Calculated properties

Compound  System  Method  Remark  Result
amorphous indium-zinc oxide (1:1 In:Zn)  O vacancy (charge +1; the missing O was bonded to 2 In and 2 Zn; nearest metals Zn at 1.9 Å, In at 2.0 Å, In at 2.1 Å, Zn at 2.3 Å and Zn at 3.1 Å)  r2SCAN  not checked against measurements; a learned potential made the glass; it may ionize in a larger cell; this form is never the stable one in HSE06  standard deviation of the full EPR spectrum due to In, Ga and H hyperfine splittings 123.0 mT; standard deviation of the full EPR spectrum due to In, Ga and H hyperfine splittings excluding the largest-contributing nucleus 45.5 mT; spin participation number divided by the number of atoms in the cell (N ≈ 160) 0.110
α-cristobalite SiO2(101) with 4.9 single silanols per nm²  reaction O-H* + SiMe(OMe)3 → O-SiMe(OMe)2* + MeOH (first ligand exchange), 1.63 nm² cell  r2SCAN+rVV10  -  r(Si-O), bond formed, in the product geometry 1.63 Å; r(H-O), bond formed, in the product geometry 0.96 Å
a shorted capacitor of wurtzite GaN (0001) between Pd(111) electrodes  8 cation planes thick, fcc Pd strained to fit the film, abrupt single-domain model, at the interface that the polarization points toward  r2SCAN+rVV10  not checked against measurements  distance between the film's outermost cation plane and the first electrode plane 2.24 Å; Δz_buckling (first electrode layer) 0.12 Å; electrode Bader charge (half nearest the interface) -2.81 e/nm²; average net charge on the film's outermost nitrogen atoms from Bader analysis -1.55 e; maximum height of the film's N atoms above its outermost cation plane -0.69 Å
wurtzite Al0.75Sc0.25N co-doped with Ca (8.33% of cation sites) and Hf (8.33% of cation sites)  no applied stress, one SQS realization with cell contents Al28Sc12Hf4Ca4N48  LDA  -  longitudinal bulk acoustic wave velocity along the c axis, open circuit 7.50 km s⁻¹